Simulation summary

A (1 0 0) slab of AlInS$_2$ in I4/mcm (3.9-Å-thick slab) was studied in SCAN+rVV10 (remark: doubtful: it includes the strain energy of another functional's geometry), where its surface energy equals 0.40 J/m2.
Within r2SCAN+D3(BJ)-ATM, a (0 1 0) slab of Sr$_2$GeO$_4$ (strontium orthogermanate) in Fddd (7.8-Å-thick slab) is found to have a surface energy of 1.22 J/m2.
A (11-20) slab of Sn$_3$Au$_3$CuIn$_2$ in P3m1 (9.2-Å-thick slab) was studied in PBEsol, where its surface energy equals 0.61 J/m2.
Within r²SCAN, the (001) surface of PtCu in I41/amd (9.5 Å film) is found to have a surface energy of 2.01 J/m2.